crystal; space group; functional; volume [Å³ per atom]
Ba₃O₉UY₂; P-3m1; r²SCAN; 16.6
AlHfRh₂; P4/mmm; r²SCAN; 15.4
Na3Tl3CaI8; R-3m; r²SCAN+rVV10; 39.2
rubicline (AlO₈RbSi₃); -; r²SCAN; 14.4